Calculated properties

We ran optB86b-vdW on a parallel bilayer of Bi2Te3 midway between AbCaB CaBcA and AbCaB AbCaB stacking (sites lettered from the bottom, anions in capitals) (remark: not checked against measurements; sensitive to the choice of valence shells) and found that its energy relative to AbCaB CaBcA stacking is 60.67 meV per unit cell and its vertical separation between the closest atomic planes of neighboring layers is 3.095 angstrom.